Q: What does r²SCAN+rVV10 with HSE06 band edges give for the Ptᵢ defect in GaSb (remark: a lower state may be missing; a further charge may be stable)?
A: The only stable charge state is 0.00 e.

Task: estimate the HSE06 result for interstitial N in wurtzite AlN (space group P63mc) (net spin 1 μB at charge -2 and 0 μB at charge -3) (remark: one charge is never the lowest (negative U); such values missed their lab check).
Answer: emission FWHM at 0 K for hole capture in charge state -3 0.63 eV

Task: estimate the PBE0-D3(BJ)/SMD//B3LYP-D4 result for Si-Ge bond oxidation in an aqueous medium with ClO⁻ as the oxidant (SiGe represented by a SiH₃-GeH₃ cluster) (extra explicit H2O: 3, etchant: 1 mol/L, path: alternative to lowest found, mechanism: multistep oxidation) (remark: this method missed its lab check; the vibrations don't confirm a saddle; only the oxidant's O transfer was searched, and its Cl transfer may be much faster; ωB97M-V's barriers for Ge and SiGe are far above those from measured etch rates).
Answer: maximum Gibbs energy rise from the reactants or any minimum to a later transition state at 25 °C 54.7 kJ/mol

Task: estimate the LDA on r²SCAN+rVV10 geometries result for a wurtzite Al₀.₆₇Sc₀.₃₃N(0001) thin-film capacitor with its top and bottom Mo(110) electrodes shorted together (8 cation planes thick, ordered alloy with zigzag chains of the rarer cation, bcc Mo strained to fit the film, single domain, with 1/3 O added for each outermost cation at its top interface, polarized away from the top interface) (remark: not checked against measurements; an interface reacted; includes any change in the interface's reconstruction).
Answer: relative formation energy ΔEf (stoichiometric interface as zero, O₂ reservoir at 0 K, uncorrected) -3.71 eV per O added